| formula | symmetry | case | method | remark | result |
|---|---|---|---|---|---|
| conversion of adsorbed RhF6 and adsorbed boron into adsorbed RhF5 and adsorbed BF on Rh(111) | - | - | harmonic transition-state theory on RPBE//rev-vdW-DF2 | - | lg(kf/s⁻¹) at 200 °C, site-normalised, unit coverages 5.1; lg(kf/s⁻¹) at 300 °C, site-normalised, unit coverages 6.4; lg(kf/s⁻¹) at 400 °C, site-normalised, unit coverages 7.3; 300 °C reverse rate constant per site at unit coverages, log10(k/s⁻¹) -18.7 |
| V | Im-3m, #229 | C at a vacancy trap site, C next to 6 V, including the vacancy's formation, C taken from diamond | r2SCAN | not checked against measurements; run without spin, though r2SCAN would give the crystal moments | solution energy without ZPE correction 0.99 eV |
| isolated Ar⁰–Ni⁰ atom pair | - | lowest electronic state found, classical scattering by the repulsive part of the potential, by centre-of-mass energy | scalar-relativistic r²SCAN | not checked against measurements | transport cross section at 100 eV 3.00 Å²; transport cross section at 300 eV 1.80 Å²; transport cross section at 1000 eV 0.969 Å²; transport cross section at 3000 eV 0.465 Å² |
| gaseous C3H9B (SMILES CB(C)C) | - | from the crystal with space group C2/c, 4 formula units per primitive cell | rev-vdW-DF2 | - | molecular dipole moment 0.04 D; harmonic wavenumber of the lowest-frequency vibrational mode 31 cm-1; mean r(B–C) 1.572 Å |
| WF4⁺ + O + 2e⁻ channel in electron ionization of gaseous WOF4 | - | - | B2GP-PLYP-D3(BJ)//ωB97X-D3(BJ) | not checked against measurements | Eth (thermochemical, 0 K) 16.29 eV |
| the gas-phase oxidative addition RhCp(CO) + CH3OH → RhH(CH3O)Cp(CO) | - | - | PBE0-D3(BJ)//ωB97X-D3(BJ) | the same calculation in ωB97M-V missed its lab check on transition metals' reaction enthalpies | ΔH_rxn at 298 K -47.7 kJ/mol |
| 3C-GaP | - | Ta_i | DD-RSH-CAM | a lower state may be missing; spin-orbit coupling matters here, and is left out; less sure for a partly filled d or f shell; this method missed its lab check | transition level ε(+2/+1) measured from the VBM 1.07 eV; transition level ε(+2/+1) measured down from the CBM 1.24 eV; transition level ε(+1/0) measured from the VBM 1.53 eV; transition level ε(+1/0) measured down from the CBM 0.78 eV; transition level ε(0/-1) measured from the VBM 1.97 eV; transition level ε(0/-1) measured down from the CBM 0.34 eV |
| polar orthorhombic HfO2(001) thin film (space group Pca2_1) with silicon-terminated MoSi2(001) top and bottom electrodes shorted together | - | 8 cation planes thick, tetragonal MoSi2 strained to fit the film, abrupt single-domain model, polarization counted from cubic fluorite | HSE06 band edges on the r²SCAN+rVV10 line-up | this method missed its lab check | electron Schottky barrier height with polarization pointing away from the interface 2.34 eV; n-type SBH (polarization into the interface) 3.01 eV; φBp at the interface where P points from the electrode into the film 3.87 eV; hole barrier height for polarization directed toward the interface 3.19 eV |
| Si(OSiH3)(GeH3)2-GeH3 + OH⁻(aq) (Si–Ge cleavage, cluster model of SiGe under native oxide) | - | 3 further explicit waters, etchant at 1 mol/L, associative path | r²SCAN-D4/SMD//B3LYP-D4 | this method missed its lab check | G_rel of the reactant complex (RC) at 25 °C, with the infinitely separated reactants set to zero 34.0 kJ/mol; Gibbs free energy of the first intermediate (adduct) relative to the separated reactants at 25 °C 4.9 kJ/mol; G(TS2) − G(separated reactants) for the Si–Ge bond-breaking step at 25 °C 10.1 kJ/mol; ΔG(separated reactants → Int2) at 25 °C, with the bond cleaved and a new substituent on the central atom -11.1 kJ/mol; ΔG(separated reactants → H-transfer TS3) at 25 °C -13.6 kJ/mol; Gibbs free energy of the product complex relative to the separated reactants at 25 °C -89.3 kJ/mol |
| the gas-phase silylation Hf(N(CH3)2)4 + SiH4 → Hf(N(CH3)2)3(SiH3) + HN(CH3)2 | - | - | PBE0-D3(BJ)//ωB97X-D3(BJ) | not checked against measurements | ΔH_rxn at 298 K 71.5 kJ/mol |
| near-interfacial N-DB (backed by 2 Si, H added) in the Si2N2O/Si(001) stack | - | 0.4 Å into the amorphous Si2N2O from interface 1 | HSE06 | one site in one model; the defect moves or rebonds away from this site; a lower structure may be missing; not checked against measurements | Eb(H) at constant q = 0 (vs. free H atom, Eb > 0 means bound) 3.06 eV; dissociation energy to release a free H atom with the Fermi level at the CBM of Si (positive if bound) 3.06 eV |
| CH3NH(ads) → CH3(ads) + NH(ads) on Si-terminated t-WSi2(112) | - | - | r²SCAN+rVV10//rev-vdW-DF2 | the same calculation in rev-vdW-DF2 missed its lab check; the surface itself rearranges | activation energy from the adsorbed reactant 2.49 eV |
| an extra O atom in amorphous Ta4N | - | mean over cells | r²SCAN on a learned potential's geometries | a learned potential made the glass; too high, as those sites weren't relaxed in DFT | median energy of its other sites above the most stable 1.55 eV |
| 1T-HfS2 | P-3m1 | Zn on Hf's site | r²SCAN+rVV10 | - | Q_Bader(Zn), q = 0 0.95 e; Q_Bader(Zn), q = -2 1.04 e |
| the aqueous oxidation of the Si-Si bond of SiF-Si across the dimer of a nine-atom cage cut from Si(100) and capped with H (a cluster model of silicon) by HO2⁻ | - | 3 further explicit waters, etchant at 1 mol/L, multistep oxidation | PBE0-D3(BJ)/SMD//B3LYP-D4 | this method missed its lab check | Gibbs free energy of the product complex relative to the separated reactants at 25 °C -506.4 kJ/mol |
| Ag_Ti substitutional defect in amorphous Ti42C17N41 | - | mean over sites | PBEsol on r²SCAN geometries | not checked against measurements; a learned potential made the glass; only 1 site gave a value; sites were chosen for an easy hop of the host's atom | hopping barrier to a neighbouring vacant Ti site 0.28 eV |
| dissociative electron ionisation of an isolated RhO(OH) molecule giving neutral Rh(OH), O⁺ and 2 outgoing electrons | - | - | B2GP-PLYP-D3(BJ)//ωB97X-D3(BJ) | not checked against measurements | Eth (thermochemical, 0 K) 18.01 eV |
| reaction Mo(C6H6)* + O* → Mo* + cyclo[CH(O)CHCHCHCHCH]* on Mo(111) | - | - | optB88-vdW//rev-vdW-DF2 | this method puts whole depositions too far uphill | reaction energy relative to isolated adsorbed species, without coadsorbate interactions 1.65 eV |
| the gas-phase ion-pair formation e⁻ + Zn(SiMe3) → Zn⁺ + SiMe3⁻ + e⁻ | - | - | B2GP-PLYP-D3(BJ)//ωB97X-D3(BJ) | not checked against measurements | Eth (thermochemical, 0 K) 9.10 eV |
| monoclinic (P21/c) ZrO2 with Ba on 6.25% of the cation sites and compensating vacancies on 3.12% of the O sites | - | clamped to the polar phase's (001) plane at 0% biaxial strain, in its own lowest orientation, one quasi-random Zr30Ba2O62 cell | r²SCAN+rVV10 | not checked against measurements | ⟨ε^S⟩, static relative permittivity 20.4; out-of-plane static dielectric constant (constant strain, long axis parallel to the film normal, twofold axis perpendicular to it) 17.5; mean high-frequency relative permittivity 4.87; minimum principal value of the static relative permittivity tensor at fixed strain 16.9; intermediate principal static dielectric constant at constant strain 22.0; maximum principal value of the clamped static dielectric tensor (constant strain) 22.2 |
| gaseous CF3CH2OCF2CHF2 | - | name: 1,1,2,2-tetrafluoroethyl 2,2,2-trifluoroethyl ether | ωB97M-V//ωB97X-D3(BJ) | not checked against measurements | adiabatic electron affinity EA_ad (anion fragments into a weakly bound complex) 0.81 eV; vertical photodetachment energy of the anion (loosely associated fragments) 5.38 eV |
| H:Si0.5Ge0.5(100)-(2×1) with both atoms of every dimer singly H-terminated | - | Cl atom (bonded to Zr; one of 4 alike) of intact adsorbed ZrCl4, coverage 0.82 per nm² | r²SCAN ΔSCF on r²SCAN+rVV10 geometries | not checked against measurements; one random arrangement of the alloy | Cl 2p3/2 BE shift (reference: Cl attached to Zr in ZrCl4 vapor) -1.80 eV; Cl 2p3/2 CLS in the initial-state approximation, relative to Cl bonded to Zr in isolated ZrCl4 molecules -0.46 eV; final-state relaxation contribution to the Cl 2p3/2 chemical shift from chlorine bonded to zirconium in the free ZrCl4 molecule -1.34 eV |
| TiO2 (rutile phase, 8-f.u. supercell, 1 Ti replaced with Ge) | - | (001) film at 0% biaxial strain, space group C2/m | HSE06 on r²SCAN+rVV10 geometries | not checked against measurements | calculated band gap 3.46 eV |
| wurtzite GaN | - | Mn_Ga, in its lowest form at each charge | HSE06 | not checked against measurements | thermodynamic transition level ε(0/-1) relative to the valence band maximum at a hydrostatic volumetric strain of -1.5% 1.690 eV; thermodynamic transition level ε(0/-1) relative to the valence band maximum at a hydrostatic volumetric strain of +1.5% 1.575 eV; thermodynamic transition level ε(0/-1) relative to the valence band maximum under -2% biaxial strain in the (001) plane 1.714 eV; thermodynamic transition level ε(0/-1) relative to the valence band maximum under +2% biaxial strain in the (001) plane 1.546 eV; thermodynamic transition level (0/-1) relative to the valence band maximum, uniaxial stress along [100] giving -1% strain, energetically preferred orientation 1.633 eV; thermodynamic transition level (0/-1) relative to the valence band maximum, uniaxial stress along [100] giving +1% strain, energetically preferred orientation 1.619 eV |